Computed values

Compound & Symmetry & Case & Theory & Result \\
\hline
Ni-Cu-Al compound Ni2CuAl4 & I4/mmm & - & PET-OMat-S (machine-learned potential) & mean atomic volume 13.6 Å³/atom \\
HfZrSeO5 & Pm & ε_[010] = -0.5%, uniaxial & rev-vdW-DF2 & conduction-band effective mass 0.54 m0 \\